First-principles data

1. Sn2GeSiO8 (Pmmm), +2% biaxial strain in the (100) plane: r²SCAN mean atomic volume 10.7 Å³ per atom
2. CaCuOTe (Pmmm): PBE+U mean atomic volume 23.0 Å³ per atom
3. ordered Sn₀.₅Si₁.₅GeC (Cm), uniaxially strained by +2% along [001]: GGA-PBEsol mean atomic volume 16.7 Å³ per atom
4. ordered LiCl₀.₅Br₀.₅ (P3m1): LDA mean atomic volume 20.9 Å³ per atom
5. Si₂CGe (P3m1): PET-MAD-S 1.6 (machine-learned potential) mean atomic volume 15.1 Å³ per atom
6. ordered Mg₀.₅Zn₀.₅O (R3̄m): PBE+D3 mean atomic volume 9.7 Å³ per atom
7. Ba₂HfRuO₆ (barium hafnium ruthenium oxide) (P4/mmm), -0.8% (001) biaxial strain: GGA-PBEsol (remark: not the ground state; doubtful) mean atomic volume 13.4 Å³ per atom
8. Mn₆O (manganese oxide) (P3̄1m), uniaxially strained by +1% along [0001]: r²SCAN mean atomic volume 9.9 Å³ per atom
9. CdHgSTe (P4/mmm): MACE-MPA-0 (machine-learned potential) mean atomic volume 25.6 Å³ per atom
10. MgSn₂O₅ (magnesium tin oxide) (Cmcm): GGA-PBE mean atomic volume 13.5 Å³ per atom
11. HgZnTe2 (P3m1): GGA-PBEsol mean atomic volume 31.3 Å³ per atom
12. Ba₂ScNbO₆ (barium scandium niobium oxide) (Pmm2): MACE-MPA-0 (machine-learned potential) mean atomic volume 14.7 Å³ per atom
13. ordered W₀.₅Mo₀.₅Ge₀.₅Si₁.₅ (Cm): PET-MAD-S 1.6 (machine-learned potential) mean atomic volume 13.7 Å³ per atom
14. Mo-Ag compound MoAg (Cmmm), uniaxially strained by -1% along [001]: GGA-PBE mean atomic volume 16.4 Å³ per atom
15. Pb₃ZrNb₂O₉ (lead zirconium niobium oxide) (Cmmm): GGA-PBEsol mean atomic volume 13.5 Å³ per atom
16. ordered Cd₀.₅Zn₀.₅Se (R3m), +1% (0001) biaxial strain: vdW-DF-cx mean atomic volume 25.7 Å³ per atom